We ran B3LYP-D4/C-PCM with 12 explicit outer waters on [AuCl(H₂O)₃]²⁺(aq) (sq. planar, 2S + 1 = 1) and found that its average Au–Cl bond length is 2.288 Å, its average Au–OH₂ bond length is 2.021 Å, its count of donated hydrogen bonds to outer-sphere water is 6 and its count of accepted hydrogen bonds from outer-sphere water is 1.